InThNSe2 [P21/m] was studied in an optimally tuned hybrid (PBE-based), where its SR exact-exchange weight from optimal tuning equals 15.8 % and its Wannier spread Ω of the orbital used for tuning equals 2.44 Å². ferric orthophosphate [C2221] was studied in r²SCAN+U, where its density equals 2.70 g/cm³ and its energy relative to competing phases equals 27 meV/atom. As measured, FePO4 (α, P3121) has a density of 3.05 g/cm³.